Computed values

PET-OMat-S+D3(BJ) (machine-learned potential) predicts that MgZn$_5$O$_6$ in #156 (-3% uniaxial strain along [1-100]) has a ΔE vs. the undeformed cell of 4.064 meV atom⁻¹ and a uniaxial stress (tension positive) of -3.421 GPa.

PET-OMat-S (machine-learned potential) predicts that In3AlGa2P6 in P31m (-1% biaxial strain in the (0001) plane) has a ΔE vs. the undeformed cell of 2.270 meV atom⁻¹ and a mean in-plane normal stress in the tension-positive convention of -1.544 GPa.

PET-OMAD-S (machine-learned potential) predicts that Ta$_2$W$_3$Ge$_5$Si$_5$ in #8 (-3.6% uniaxial strain along [010]) has a ΔE vs. the undeformed cell of 22.56 meV atom⁻¹ and a uniaxial stress (tension positive) of -14.31 GPa.

PBE predicts that cubic perovskite lanthanum aluminum oxide (-1% biaxial strain in the (111) plane) has a ΔE vs. the undeformed cell of 3.285 meV atom⁻¹ and a mean in-plane normal stress in the tension-positive convention of -4.597 GPa.

r2SCAN+rVV10 predicts that LN in #12 (+1% uniaxial strain along [010], other dimensions held) has a ΔE vs. the undeformed cell of 0.795 meV atom⁻¹ and a uniaxial stress (tension positive) of 2.163 GPa.

PBE predicts that indium(III) phosphide (-1% biaxial strain in the (001) plane) has a ΔE vs. the undeformed cell of 1.428 meV atom⁻¹ and a mean in-plane normal stress in the tension-positive convention of -0.869 GPa.

PET-OMAD-S (machine-learned potential) gives gamma-titanium monohydride in #131 (+3% biaxial strain in the (001) plane) a ΔE vs. the undeformed cell of 3.326 meV atom⁻¹ and a mean in-plane normal stress in the tension-positive convention of 1.414 GPa.

MACE-MPA-0+D3(BJ) (machine-learned potential) predicts that InGaS2 in R3m (-2% biaxial strain in the (0001) plane) has a ΔE vs. the undeformed cell of 7.311 meV atom⁻¹ and a mean in-plane normal stress in the tension-positive convention of -2.586 GPa.

SevenNet-0+D3(BJ) (machine-learned potential) gives YAl2N3 in Cmc21 (+2% uniaxial strain along [010]) a ΔE vs. the undeformed cell of 2.350 meV atom⁻¹ and a uniaxial stress (tension positive) of 3.091 GPa.

PET-OMat-S (machine-learned potential) gives KLaTi$_2$O$_6$ in #121 (+0.8% biaxial strain in the (001) plane) a ΔE vs. the undeformed cell of 1.425 meV atom⁻¹ and a mean in-plane normal stress in the tension-positive convention of 2.323 GPa.

optB86b-vdW predicts that antiperovskite Ca$_3$SnO in #221 (+1.5% biaxial strain in the (001) plane) has a ΔE vs. the undeformed cell of 3.609 meV atom⁻¹ and a mean in-plane normal stress in the tension-positive convention of 1.807 GPa.

MACE-MPA-0 (machine-learned potential) gives rock-salt sodium fluoride in #225 (+2% biaxial strain in the (001) plane) a ΔE vs. the undeformed cell of 2.706 meV atom⁻¹ and a mean in-plane normal stress in the tension-positive convention of 1.563 GPa.

CHGNet 0.3.0 (machine-learned potential) gives Mn$_3$Co$_3$Sn$_2$ in #38 (-2% biaxial strain in the (001) plane) a ΔE vs. the undeformed cell of 3.362 meV atom⁻¹ and a mean in-plane normal stress in the tension-positive convention of -1.804 GPa.

Stillinger-Weber (force field) predicts that Zn4Te3S in Cm (+3% uniaxial strain along [010]) has a ΔE vs. the undeformed cell of 5.253 meV atom⁻¹ and a uniaxial stress (tension positive) of 2.058 GPa.

rev-vdW-DF2 gives WTiSe$_2$Te$_2$ in #187 (+1% biaxial strain in the (0001) plane) a ΔE vs. the undeformed cell of 2.131 meV atom⁻¹ and a mean in-plane normal stress in the tension-positive convention of 1.472 GPa.

PBE+D3(BJ) gives Mg$_4$H$_2$O$_5$ in #164 (+1.5% uniaxial strain along [1-100]) a ΔE vs. the undeformed cell of 1.373 meV atom⁻¹ and a uniaxial stress (tension positive) of 3.427 GPa.

MACE-MPA-0 (machine-learned potential) gives Li5VP2O9 in I4/mcm (+1% biaxial strain in the (100) plane, other dimensions held) a ΔE vs. the undeformed cell of 1.132 meV atom⁻¹ and a mean in-plane normal stress in the tension-positive convention of 1.719 GPa.

MACE-MPA-0 (machine-learned potential) predicts that Fe$_2$HfSi$_2$ in #57 (-3% biaxial strain in the (100) plane) has a ΔE vs. the undeformed cell of 30.73 meV atom⁻¹ and a mean in-plane normal stress in the tension-positive convention of -13.77 GPa.

LDA gives lanthanum yttriate in #164 (+1.2% biaxial strain in the (0001) plane) a ΔE vs. the undeformed cell of 2.907 meV atom⁻¹ and a mean in-plane normal stress in the tension-positive convention of 2.794 GPa.

r2SCAN predicts that Ge$_5$Si$_3$ in #25 (-0.75% uniaxial strain along [100]) has a ΔE vs. the undeformed cell of 0.624 meV atom⁻¹ and a uniaxial stress (tension positive) of -1.183 GPa.

PBEsol gives Cd$_4$S$_2$SeTe in #8 (-1.5% uniaxial strain along [010]) a ΔE vs. the undeformed cell of 1.003 meV atom⁻¹ and a uniaxial stress (tension positive) of -0.691 GPa.

EAM (force field) gives TaMo in #166 (+4.5% biaxial strain in the (0001) plane, other dimensions held) a ΔE vs. the undeformed cell of 98.24 meV atom⁻¹ and a mean in-plane normal stress in the tension-positive convention of 19.07 GPa.

MACE-MPA-0 (machine-learned potential) gives Pd$_6$GeSi$_2$ in #174 (-1.5% biaxial strain in the (0001) plane) a ΔE vs. the undeformed cell of 2.916 meV atom⁻¹ and a mean in-plane normal stress in the tension-positive convention of -2.172 GPa.

PET-OMAD-S (machine-learned potential) predicts that LiH in Fm-3m (-0.8% uniaxial strain along [111]) has a ΔE vs. the undeformed cell of 0.135 meV atom⁻¹ and a uniaxial stress (tension positive) of -0.675 GPa.